PBEsol predicts that CaHgAsI in No. 25 (remark: doubtful) has a hole eff. mass (directional harmonic avg.) of 1.822 m_e.